DFT results

Task: estimate the HSE06 on r²SCAN geometries result for an O atom (bonded to 3 In and 1 Ga; 3.51 Å from the defect) at an O vacancy with one H 3.3 Å away (charge -1; as H on metal; the missing O was bonded to 2 In and 2 Zn; the metals nearest to the vacant site are In at 1.6 Å, Zn at 1.8 Å, Zn at 2.0 Å, Zn at 2.3 Å and Zn at 3.6 Å) in amorphous multicomponent oxide with In, Ga and Zn cations in a mole ratio of 5:1:6 (remark: such values missed their lab check; a learned potential made the glass; it may ionize in a larger cell; metals trap two of the electrons, and in HSE06 such forms are almost never as stable as charge +1).
Answer: C_Q(¹⁷O) 2.20 MHz

Task: estimate the r2SCAN result for an O atom (bonded to 2 In and 2 Zn; 3.22 Å from the defect) at an O vacancy with one H 3.4 Å away (charge -1; as H on metal; the missing O was bonded to 1 Ga and 2 Zn; the metals nearest to the vacant site are Zn at 1.6 Å, Zn at 1.7 Å, Zn at 2.1 Å, Zn at 2.2 Å and Zn at 3.3 Å) in amorphous multicomponent oxide with In, Ga and Zn cations in a mole ratio of 1:1:4 (remark: such values missed their lab check; a learned potential made the glass; it may ionize in a larger cell; metals trap two of the electrons, and in HSE06 such forms are almost never as stable as charge +1; includes a lasting rearrangement of the glass).
Answer: C_Q(¹⁷O) -3.22 MHz and electric field gradient asymmetry parameter 0.16